Within r2SCAN, Ca2Pd3AlSi4 [P-4m2] is found to have a principal EFG component Vzz at the Ca site of 1.56 ×10²¹ V/m², a quadrupole asymmetry parameter for calcium of 0.13, a Ca quadrupolar coupling magnitude of 1.54 MHz, a highest-frequency Ca NQR line of 0.330 MHz, a principal EFG component Vzz at the Al site of -1.11 ×10²¹ V/m² and a quadrupole asymmetry parameter for aluminum of 0.00.